Simulation summary

formula & symmetry & case & method & ω at 50% κ$_{ph}$ accumulation (100 nm grains) [1/cm] & ω at 90% κ$_{ph}$ accumulation (100 nm grains) [1/cm] \\
\hline
ZrSrSe$_{3}$ & Pnma & absolute temperature 300 K & r2SCAN+rVV10 & 60 & 160 \\